First-principles data

TiCoSi (space group Pnma), (010) surface, 7.3 Å film by DFT (PBEsol) => density of states within about 0.2 eV of the Fermi level 0.947 states/eV per atom
(11$\bar{2}$0)-oriented ordered Cd$_{0.5}$Hg$_{0.5}$Se$_{0.5}$Te$_{0.5}$ surface (space group R3m, No. 160), film 4.6 angstroms in thickness by DFT (PBE) => ionization potential 5.39 eV
(100)-oriented YScInN$_3$ surface (space group C2/m, No. 12), film 14.7 angstroms in thickness by DFT (PBEsol) => mean distance to the nearest neighbour 2.199 Å, distance between the film's outermost nuclei 13.06 Å, shortest distance between two atoms 2.083 Å
AlAg (space group P4/mmm, No. 123) by DFT (PBE) (remark: doubtful) => energy of mixing from Al and Ag in the Fm-3m structure -8.958 meV/atom
MgCdAl2Ga2O8 (space group Imm2) by MACE-MPA-0+D3(BJ) (machine-learned potential) => shear modulus (Hill average) 68.44 GPa, Young's modulus (Hill average) 181.3 GPa, highest zone-centre vibration of the computed cell 760.8 cm⁻¹, energy of mixing from MgCdGa4O8 and MgCdAl4O8 in the F-43m structure 5.194 meV/atom
PdNiSi$_2$ (space group Pmm2, No. 25) by DFT (PBEsol) => volume 12.7 Å³/atom
ordered Ga$_{0.5}$Al$_{0.5}$Sb (space group P3m1, No. 156), neutral Al antisite on the Ga site, 36-site supercell, all Δμ = 0 relative to the elemental phases by DFT (r2SCAN) => formation energy -0.09 eV
ordered In$_{0.5}$Ga$_{0.5}$Se (space group R3m, No. 160), atomically thin sheet, 4 ML by PBE+D3(BJ) => mean distance to the nearest neighbour 2.571 Å, height between the outermost atoms 29.57 Å, mean spacing of the layers 8.149 Å